Q: What does DFT-PBE give for ScAlIn2N4 (P2/m) (-2% biaxial strain in the (001) plane)?
A: The lattice constant a is 5.414 Å, the lattice constant b is 3.138 Å, the lattice constant c is 5.572 Å, the density is 6.627 g/cm³, the mean distance to the nearest neighbour is 2.180 Å and the shortest distance from In to its first shell of neighbours is 2.249 Å.

Q: What does DFT-PBEsol give for Hg4S2SeTe (P-4m2, #115)?
A: The lattice constant a is 4.330 Å, the lattice constant c is 24.35 Å, the density is 7.805 g/cm³, the mean distance to the nearest neighbour is 2.613 Å, the shortest distance from Te to its first shell of neighbours is 2.784 Å and the longest distance from Te to its first shell of neighbours is 2.787 Å.

Task: estimate the DFT-PBE result for theta-CuGa2 (P4/mmm, #123) (+0.5% [110] uniaxial strain).
Answer: lattice constant a 2.863 Å, lattice constant c 5.862 Å, density 7.014 g/cm³, mean distance to the nearest neighbour 2.563 Å, shortest distance from Ga to its first shell of neighbours 2.536 Å and longest distance from Ga to its first shell of neighbours 2.863 Å
Experiment gives unstrained CuGa2 (tetragonal, P4/mmm) a = 2.83, c = 5.84 Å (3-atom cell).

Task: estimate the DFT-PBE result for brookite titanium dioxide (Pbca, #61) (-1.5% [010] uniaxial strain).
Answer: lattice constant a 5.208 Å, lattice constant b 9.125 Å, lattice constant c 5.532 Å, density 4.035 g/cm³, mean distance to the nearest neighbour 1.886 Å and shortest distance from O to its first shell of neighbours 1.865 Å
In experiments on TiO2 (oP24, Pbca), a = 9.19 Å (on the paper's own axes). In experiments on unstrained TiO2 (brookite, Pbca), the density is 4.17 g/cm³ (given as relative density).

Q: What does PBE+D3(BJ) give for S5SeSn3 (P3m1, #156)?
A: The lattice constant a is 3.696 Å, the lattice constant c is 17.50 Å, the density is 4.773 g/cm³, the mean distance to the nearest neighbour is 2.602 Å, the shortest distance from Sn to its first shell of neighbours is 2.589 Å and the longest distance from Sn to its first shell of neighbours is 2.687 Å.

Task: estimate the DFT-PBE result for Al4MoNb (F222, #22) (at 10 GPa).
Answer: lattice constant a 4.934 Å, lattice constant b 8.183 Å, lattice constant c 8.968 Å, density 5.444 g/cm³, mean distance to the nearest neighbour 2.647 Å and shortest distance from Mo to its first shell of neighbours 2.649 Å

Task: estimate the rev-vdW-DF2 result for Ge2VSbTe5 (P3m1) (-0.5% uniaxial strain along [11-20]).
Answer: lattice constant a 4.159 Å, lattice constant c 16.70 Å, density 6.367 g/cm³, mean distance to the nearest neighbour 2.872 Å, shortest distance from Ge to its first shell of neighbours 2.881 Å and longest distance from Ge to its first shell of neighbours 3.090 Å

Task: estimate the DFT (LDA) result for a 2D form of ClScTe (uniaxially strained in-plane by +1.2%, normal to a shortest lattice vector).
Answer: lattice constant a 4.290 Å, lattice constant b 6.003 Å, mean distance to the nearest neighbour 2.414 Å, height between the outermost atoms 5.666 Å, shortest distance from Te to its first shell of neighbours 2.775 Å and longest distance from Te to its first shell of neighbours 2.785 Å

Task: estimate the DFT-PBEsol result for B2 AgZn.
Answer: lattice constant a 3.119 Å, density 9.478 g/cm³, mean distance to the nearest neighbour 2.701 Å and shortest distance from Ag to another atom 2.701 Å
When it is measured, a = 3.16 Å (β', CsCl type, 298 K).

Task: estimate the PBE+D3(BJ) result for ReSTe (R3m).
Answer: lattice constant a 3.238 Å, lattice constant c 19.66 Å, density 9.655 g/cm³ and mean distance to the nearest neighbour 2.500 Å

Task: estimate the DFT-PBE result for delta-molybdenum mononitride (P63mc, #186) (+2% [0001] uniaxial strain).
Answer: lattice constant a 5.712 Å, lattice constant c 5.786 Å, density 8.935 g/cm³, mean distance to the nearest neighbour 2.158 Å, shortest distance from Mo to its first shell of neighbours 2.139 Å and longest distance from Mo to its first shell of neighbours 2.250 Å
In the lab, unstrained MoN (hexagonal) shows a density of 9.18 g/cm³ (theoretical (full) density). In the lab, unstrained MoN (hexagonal, P63mc) shows a = 5.725, c = 5.608 Å (superstructure cell with doubled axes).

Task: estimate the DFT-PBE result for TiAl (I41/amd).
Answer: lattice constant a 3.856 Å, lattice constant c 8.826 Å, density 3.788 g/cm³ and mean distance to the nearest neighbour 2.727 Å
Experiment gives TiAl (γ, L1_0, P4/mmm) a density of 3.837 g/cm³.